Simulation summary

Task: estimate the binary-encounter-Bethe (BEB) theory on G0W0 levels//ωB97X-D3(BJ) result for gaseous SbI (name: antimony monoiodide) (remark: not checked against measurements).
Answer: total ionisation cross section σ_ion for 10 eV electrons 0.583 Å², total ionisation cross section σ_ion for 12 eV electrons 2.05 Å², total ionisation cross section σ_ion for 15 eV electrons 4.34 Å², total ionisation cross section σ_ion for 20 eV electrons 7.12 Å², total ionisation cross section σ_ion for 30 eV electrons 10.0 Å² and total ionisation cross section σ_ion for 50 eV electrons 11.1 Å²

Task: estimate the binary-encounter-Bethe (BEB) theory on Hartree-Fock orbitals with an ωB97M-V threshold result for gaseous YCl2(NHtBu) (name: (tert-butylamido)dichloroyttrium) (remark: not checked against measurements).
Answer: total ionisation cross section σ_ion for 10 eV electrons 0.189 Å², total ionisation cross section σ_ion for 12 eV electrons 0.527 Å², total ionisation cross section σ_ion for 15 eV electrons 2.97 Å², total ionisation cross section σ_ion for 20 eV electrons 8.23 Å², total ionisation cross section σ_ion for 30 eV electrons 15.4 Å² and total ionisation cross section σ_ion for 50 eV electrons 21.5 Å²

Task: estimate the binary-encounter-Bethe (BEB) theory on G0W0 levels//ωB97X-D3(BJ) result for gaseous Ir(CO)2(NO) (name: dicarbonyl(nitrosyl)iridium) (remark: not checked against measurements).
Answer: total ionisation cross section σ_ion for 10 eV electrons 0.332 Å², total ionisation cross section σ_ion for 12 eV electrons 1.41 Å², total ionisation cross section σ_ion for 15 eV electrons 2.91 Å², total ionisation cross section σ_ion for 20 eV electrons 5.67 Å², total ionisation cross section σ_ion for 30 eV electrons 10.3 Å² and total ionisation cross section σ_ion for 50 eV electrons 14.4 Å²

Task: estimate the binary-encounter-Bethe (BEB) theory on G0W0 levels//ωB97X-D3(BJ) result for gaseous AuMe(CNMe) (name: methyl(methyl isocyanide)gold) (remark: not checked against measurements).
Answer: total ionisation cross section σ_ion for 10 eV electrons 0.309 Å², total ionisation cross section σ_ion for 12 eV electrons 1.50 Å², total ionisation cross section σ_ion for 15 eV electrons 3.70 Å², total ionisation cross section σ_ion for 20 eV electrons 7.41 Å², total ionisation cross section σ_ion for 30 eV electrons 12.7 Å² and total ionisation cross section σ_ion for 50 eV electrons 16.8 Å²

Task: estimate the binary-encounter-Bethe (BEB) theory on G0W0 levels//ωB97X-D3(BJ) result for gaseous SiCl2(NCMe) (name: (acetonitrile)dichlorosilicon) (remark: not checked against measurements).
Answer: total ionisation cross section σ_ion for 10 eV electrons 0.446 Å², total ionisation cross section σ_ion for 12 eV electrons 1.40 Å², total ionisation cross section σ_ion for 15 eV electrons 3.74 Å², total ionisation cross section σ_ion for 20 eV electrons 7.70 Å², total ionisation cross section σ_ion for 30 eV electrons 13.1 Å² and total ionisation cross section σ_ion for 50 eV electrons 17.1 Å²

Q: What does binary-encounter-Bethe (BEB) theory on G0W0 levels//ωB97X-D3(BJ) give for gaseous RhF (name: rhodium monofluoride) (remark: not checked against measurements)?
A: The total ionisation cross section σ_ion for 10 eV electrons is 0.142 Å², the total ionisation cross section σ_ion for 12 eV electrons is 0.743 Å², the total ionisation cross section σ_ion for 15 eV electrons is 1.89 Å², the total ionisation cross section σ_ion for 20 eV electrons is 3.64 Å², the total ionisation cross section σ_ion for 30 eV electrons is 5.82 Å² and the total ionisation cross section σ_ion for 50 eV electrons is 7.63 Å².

Q: What does binary-encounter-Bethe (BEB) theory on G0W0 levels//ωB97X-D3(BJ) give for gaseous AlEt3 (name: triethylaluminium) (remark: not checked against measurements)?
A: The total ionisation cross section σ_ion for 10 eV electrons is 0.201 Å², the total ionisation cross section σ_ion for 12 eV electrons is 0.868 Å², the total ionisation cross section σ_ion for 15 eV electrons is 3.35 Å², the total ionisation cross section σ_ion for 20 eV electrons is 8.70 Å², the total ionisation cross section σ_ion for 30 eV electrons is 16.0 Å² and the total ionisation cross section σ_ion for 50 eV electrons is 21.4 Å².

Q: What does binary-encounter-Bethe (BEB) theory on G0W0 levels//ωB97X-D3(BJ) give for gaseous ZrCl4(PMe3) (name: tetrachloro(trimethylphosphine)zirconium) (remark: not checked against measurements)?
A: The total ionisation cross section σ_ion for 10 eV electrons is 0.0486 Å², the total ionisation cross section σ_ion for 12 eV electrons is 0.667 Å², the total ionisation cross section σ_ion for 15 eV electrons is 4.68 Å², the total ionisation cross section σ_ion for 20 eV electrons is 12.4 Å², the total ionisation cross section σ_ion for 30 eV electrons is 22.5 Å² and the total ionisation cross section σ_ion for 50 eV electrons is 30.2 Å².

Task: estimate the binary-encounter-Bethe (BEB) theory on G0W0 levels//ωB97X-D3(BJ) result for gaseous SeMe(tBu) (name: (tert-butyl)(methyl)selenium) (remark: not checked against measurements).
Answer: total ionisation cross section σ_ion for 10 eV electrons 0.569 Å², total ionisation cross section σ_ion for 12 eV electrons 1.44 Å², total ionisation cross section σ_ion for 15 eV electrons 3.57 Å², total ionisation cross section σ_ion for 20 eV electrons 8.16 Å², total ionisation cross section σ_ion for 30 eV electrons 14.5 Å² and total ionisation cross section σ_ion for 50 eV electrons 19.2 Å²

Task: estimate the binary-encounter-Bethe (BEB) theory on G0W0 levels//ωB97X-D3(BJ) result for gaseous PH(OH) (name: hydrido(hydroxo)phosphorus) (remark: not checked against measurements).
Answer: total ionisation cross section σ_ion for 10 eV electrons 0.160 Å², total ionisation cross section σ_ion for 12 eV electrons 0.494 Å², total ionisation cross section σ_ion for 15 eV electrons 1.17 Å², total ionisation cross section σ_ion for 20 eV electrons 2.46 Å², total ionisation cross section σ_ion for 30 eV electrons 4.31 Å² and total ionisation cross section σ_ion for 50 eV electrons 5.74 Å²

Task: estimate the binary-encounter-Bethe (BEB) theory on G0W0 levels//ωB97X-D3(BJ) result for gaseous Hf(OiPr)4 (name: tetraisopropoxohafnium) (remark: not checked against measurements).
Answer: total ionisation cross section σ_ion for 10 eV electrons 0.0954 Å², total ionisation cross section σ_ion for 12 eV electrons 1.39 Å², total ionisation cross section σ_ion for 15 eV electrons 5.66 Å², total ionisation cross section σ_ion for 20 eV electrons 16.1 Å², total ionisation cross section σ_ion for 30 eV electrons 31.2 Å² and total ionisation cross section σ_ion for 50 eV electrons 44.0 Å²

Q: What does binary-encounter-Bethe (BEB) theory on Hartree-Fock orbitals with an ωB97M-V threshold give for gaseous SeCl(OSiMe3) (name: chloro(trimethylsiloxo)selenium) (remark: not checked against measurements)?
A: The total ionisation cross section σ_ion for 10 eV electrons is 0.302 Å², the total ionisation cross section σ_ion for 12 eV electrons is 0.778 Å², the total ionisation cross section σ_ion for 15 eV electrons is 2.38 Å², the total ionisation cross section σ_ion for 20 eV electrons is 6.86 Å², the total ionisation cross section σ_ion for 30 eV electrons is 13.2 Å² and the total ionisation cross section σ_ion for 50 eV electrons is 18.5 Å².